Calculated properties

Formula; Symmetry; System; Theory; Calculated bandgap energy [eV]
BaSnHf2O6; Amm2, orthorhombic; uniaxially strained by +1.5% along [100]; PBE; 3.42
YScGaN3; P3m1, trigonal; -3.6% (0001) biaxial strain, out-of-plane dimension fixed; GW (G0W0@PBE); 1.32
Hf3ZrO8; Amm2; -; SCAN; 4.93
InGaAlP3; Imm2, orthorhombic; (001)-plane biaxial strain: +2%; PBE0@PBE; 2.60
Cs2CdPbBr6; Fm-3m, cubic; (001)-plane biaxial strain: -2%; HSE06; 2.53
GaS; -; nanosheet, in the GaSe lattice; PW91; 1.28
ordered Mg0.25Cd0.75S; Amm2, orthorhombic; -; HSE06@PBE; 2.37
C15 HfW2; Fd-3m; +3% uniaxial strain along [111]; vdW-DF-cx; 0.00